| Formula | Symmetry | Theory | D_calc [g/cm³] | Energy above the convex hull of competing phases [meV/atom] |
|---|---|---|---|---|
| CuLiO2 | No. 14 | r2SCAN+U | 4.65 | 52 |